{"formula": "BaSn2O3", "sg": "C2/c", "case": "holes", "xc": "HSE06+SOC", "highest power factor over relaxation time (300 K) [×10¹⁰ W/(m K² s)]": 9.3, "highest power factor over relaxation time (600 K) [×10¹⁰ W/(m K² s)]": 21, "highest power factor over relaxation time (900 K) [×10¹⁰ W/(m K² s)]": 34}
{"formula": "anticotunnite Cs2Se", "case": "at 300 K", "xc": "r2SCAN+rVV10", "cubic forces at classical thermal displacements percent of harmonic": 28, "four phonon percent of heat carrying phonons scattering": 18, "tunnelling percent of conductivity": 27}
{"formula": "C6H4CdN4S2", "sg": "P2_1/m", "case": "conduction electrons", "xc": "HSE06+SOC", "Seebeck coefficient at 600 K (doping 1e+18 per cm³) [μV/K]": -754, "Seebeck coefficient at 600 K (doping 1e+19 per cm³) [μV/K]": -555, "Seebeck coefficient at 600 K (doping 1e+20 per cm³) [μV/K]": -357, "Seebeck coefficient at 600 K (doping 1e+21 per cm³) [μV/K]": -155}
{"formula": "LaBa2SbO6", "sg": "C2/m", "xc": "r2SCAN", "formation energy [eV/atom]": -2.9}
{"formula": "In3GaP4", "sg": "P-43m", "xc": "r2SCAN", "remark": "signs depend on the cell's orientation", "second-harmonic coefficient (d14) [pm/V]": 66.8}
{"formula": "BaMo2O5(SeO3)2", "sg": "Cmc21", "case": "holes", "xc": "r2SCAN+SOC", "remark": "The holes are so heavy that they may hop rather than move in bands, which the calculation assumes", "Seebeck coefficient at 600 K (doping 1e+18 per cm³) [μV/K]": 778, "Seebeck coefficient at 600 K (doping 1e+19 per cm³) [μV/K]": 580, "Seebeck coefficient at 600 K (doping 1e+20 per cm³) [μV/K]": 382, "Seebeck coefficient at 600 K (doping 1e+21 per cm³) [μV/K]": 186}
{"formula": "SrTeSe2", "sg": "Pm", "case": "conduction electrons", "xc": "HSE06+SOC", "Seebeck coefficient at 900 K (doping 1e+18 per cm³) [μV/K]": -473, "Seebeck coefficient at 900 K (doping 1e+19 per cm³) [μV/K]": -354, "Seebeck coefficient at 900 K (doping 1e+20 per cm³) [μV/K]": -187, "Seebeck coefficient at 900 K (doping 1e+21 per cm³) [μV/K]": -85}
{"formula": "V2MgO4", "sg": "I4_1/a", "case": "at 600 K", "xc": "r2SCAN+U", "lattice thermal conductivity [W/(m K)]": 15, "isotopically pure lattice thermal conductivity [W/(m K)]": 15, "lattice thermal conductivity in 100 nm grains [W/(m K)]": 9.0, "lattice thermal diffusivity [mm²/s]": 4.2, "isochoric heat capacity [MJ/(m³ K)]": 3.56, "heat capacity weighted anharmonic linewidth percent of frequency": 1.8}